First-principles data

tetragonal TiPbO₂S (space group P4mm, #99), external pressure of 5 GPa / PW91 / hole mass (harmonic mean over directions) 0.418 m_e
GaAl4Sb5 (space group Imm2) / LDA / hole mass (harmonic mean over directions) 0.155 m_e
Sn₃Se₄S₂, 2D sheet / r²SCAN / hole mass (harmonic mean over directions) 0.442 m_e
cubic calcium sulfate (space group F4̄3m, #216) / PBEsol (remark: doubtful) / hole mass (harmonic mean over directions) 3.794 m_e